Computed values

non-crystalline Ga-Zn oxide of metal composition Ga:Zn = 5:1, O atom (bonded to 2 Ga and 1 Zn at 1.85 to 1.95 Å), non-defective cell, melt-quench realization 6 by HSE06 on r2SCAN geometries (remark: such values missed their lab check; a learned potential made the glass) → quadrupole coupling C_Q of ¹⁷O 5.83 MHz
amorphous indium gallium zinc oxide with an atomic ratio of In:Ga:Zn = 1:4:1, O atom (bonded to 1 In, 2 Ga and 1 Zn; 3.51 Å from the defect) at interstitial H (charge +1; as a hydroxyl; nearest metals Ga at 2.2 Å, Zn at 2.4 Å, Ga at 2.7 Å, In at 2.8 Å and In at 2.9 Å) by HSE06 on r2SCAN geometries (remark: such values missed their lab check; a learned potential made the glass; the sign means little, as η is near 1) → quadrupole coupling C_Q of ¹⁷O -1.62 MHz
non-crystalline Ga-Zn oxide of metal composition Ga:Zn = 1:1, O atom (bonded to 2 Ga and 2 Zn; to 2 Ga and 1 Zn without the defect; 3.21 Å from the defect) at interstitial H (charge -1; as a hydroxyl; nearest metals Ga at 2.5 Å, Zn at 2.6 Å, Zn at 2.7 Å, Ga at 2.7 Å and Ga at 3.6 Å) by HSE06 on r2SCAN geometries (remark: such values missed their lab check; a learned potential made the glass; metals trap two of the electrons; includes a lasting rearrangement of the glass) → quadrupole coupling C_Q of ¹⁷O 2.63 MHz
non-crystalline In-Ga oxide of metal composition In:Ga = 3:1, O atom (bonded to 2 In and 1 Ga at 1.82 to 2.20 Å), non-defective cell, melt-quench realization 7 by HSE06 on r2SCAN geometries (remark: such values missed their lab check; a learned potential made the glass) → quadrupole coupling C_Q of ¹⁷O 3.84 MHz